- dehydrated amorphous SiO$_{2}$ surface exposing strained silicon atoms and bearing 1.4 free OH groups per square nanometer, O atom (bonded to C, and to Si of the surface) of intact adsorbed acetone, surface coverage 0.69 nm⁻²: r2SCAN ΔSCF on r2SCAN+rVV10 geometries (remark: its lab check passed, but had no case like this; one small patch, and a learned potential made the glass; the surface is metastable, as it has a lower form; at best metastable, as a reacted form is lower; less sure, as electrons probably drifted into a level that the hole pulls down) BE(O 1s) relative to E$_{vac}$ of the surface prior to adsorption (single-line experimental calibration) 540.33 eV, O 1s BE shift from the substrate signal 2.16 eV, screening component of the substrate-referenced oxygen 1s binding-energy shift -0.20 eV